DFT results

Task: estimate the LDA result for IrMoO9W in P4mm.
Answer: calculated electronic band gap 0.00 eV